First-principles data

crystal & space group & case & method & result \\
\hline
pseudo-hollandite Cr5Se8Tl & - & Va_Se^{0} center (site 4 of 4), 28-site supercell & SCAN+rVV10 & theoretical gap between filled and empty levels 0.000 eV \\
kesterite Cu2GeTe4Zn & - & Ag_Cu center (site 2 of 2), 1 in every 10 substituted & TM & theoretical gap between filled and empty levels 0.047 eV \\
Cd2Zn2Se3Te & C2 & Bi substituting for Te, 1 in 4 & DFT-HSE06 & theoretical gap between filled and empty levels 0.000 eV; largest spin moment on one atom 0.322 μB \\
MgZnSn2As4 & I-4 & Si substituting for As, 1 in 16 & DFT-PBEsol & theoretical gap between filled and empty levels 0.000 eV \\